According to PBEsol on r²SCAN+rVV10 geometries, rutile TiO2 with 2 Sc for Ti and 1 W for Ti in 8 formula units (lowest arrangement found, stress-free, space group Imm2, the ideal rutile cell's axes a ≤ b) (remark: this method missed its lab check) has an optical dielectric constant along the a axis of 6.30, an ε^∞_bb of 6.30 and an optical permittivity ε∞ along c of 7.25.

According to PBEsol on r²SCAN+rVV10 geometries, rutile TiO2 with 1 Ca for Ti and 2 Ta for Ti in 16 formula units (lowest arrangement found, stress-free, space group P1, the ideal rutile cell's axes a ≤ b) (remark: this method missed its lab check; the rutile cell can't hold a distortion that may lower it) has an optical dielectric constant along the a axis of 6.77, an ε^∞_bb of 6.75 and an optical permittivity ε∞ along c of 7.87.